DFT results

- Sr2MnAs2 [Ibam]: r²SCAN+rVV10 net moment 0.00 μB/atom
- YMgPd [P6̄2m]: PBE energy of formation -0.69 eV/atom
- Li₇Ni₂As₃ [P3m1]: r2SCAN density 4.30 g/cm³, energy above competing phases 99 meV/atom, cohesive energy 3.01 eV/atom, states at Fermi level 0.31 per eV per atom
- AcTh₂P₂ [P4/nmm]: r2SCAN density 8.37 g/cm³, cohesive energy 5.80 eV/atom
- KNaF₂ [Fd3̄m]: PBEsol density 2.70 g/cm³
- BiIrSe [P21/c]: HSE06 calculated band gap 0.00 eV
- HgF₂ [Pnma]: HSE06 calculated least direct gap 2.66 eV
- Sr₂Cu₈Ga₉ [R3̄m]: r2SCAN net moment 0.00 μB/atom
- Ni₃GeP₂ [Cc]: r2SCAN net moment 0.00 μB/atom
- YBO₃ [C222₁]: HSE06 calculated band gap 6.40 eV
- MgCdBe₂Te₄ [I4̄]: DD-RSH-CAM with spin-orbit coupling calculated excess of the least direct gap over the band gap by DD-RSH-CAM 0.00 eV
- RbNaBe₂F₆ [I4/mmm]: TASK calculated band gap 10.47 eV